Simulation summary

Task: estimate the HSE06 on r²SCAN+rVV10 geometries result for the P21/c monoclinic phase of ZrO2 with Si dopants on 3.12% of cation sites and Ti co-dopants on 3.12% (fully relaxed, single Zr30SiTiO64 SQS) (remark: not checked against measurements; the polar phase is strongly distorted).
Answer: energy of the highest filled state with respect to the polar Pca2_1 phase's, with the anions as the alignment reference 0.07 eV and ΔE_C relative to the polar Pca21 phase (aligned at the anions) -0.06 eV